DFT results

DFT-LDA gives a neutral Cr-on-Si antisite defect (Cr_Si) in A15 Cr3Si (32-atom simulation cell) a density of states within about 0.4 eV of the Fermi energy of 0.782 states/eV per atom.